{"formula": "In3Ga9Sn2", "sg": "Immm", "xc": "r²SCAN", "hyperbolic spectral bandwidth Δ(ħω) [eV]": 0.00, "average interband ε₂ between 800 and 2500 nm": 118}
{"formula": "Sc₂Se₃", "sg": "P1̄", "xc": "r2SCAN shifted to the HSE06 gap", "static refractive index n(0)": 2.79, "clamped-ion dielectric permittivity ε(∞)": 7.79, "index of refraction at 589 nm": 3.22, "optical birefringence (λ → ∞)": 0.051, "birefringence at a wavelength of 589 nm": 0.056, "threshold energy for direct absorption of 1 per micrometer [eV]": 2.38}
{"formula": "C₉H₉CrNO₇", "sg": "Cc", "xc": "r2SCAN+rVV10 shifted to the HSE06 gap", "threshold energy for direct absorption of 1 per micrometer [eV]": 3.81, "theoretical offset of the absorption onset above the band gap [eV]": 0.02, "threshold energy for direct absorption of 10 per micrometer [eV]": 3.86, "absorption coefficient at 589 nm from direct transitions [per μm]": 0.00, "theoretical maximum power conversion efficiency of a 0.5 μm thick solar cell from direct absorption [%]": 0.2}
{"formula": "SrLa2Sn9", "sg": "P4/mmm", "xc": "r²SCAN", "400–700 nm absorption cross section per volume of a sphere in water in the small-particle limit [μm²/μm³]": 13, "700–1350 nm absorption cross section per volume of a sphere in water in the small-particle limit [μm²/μm³]": 2.4}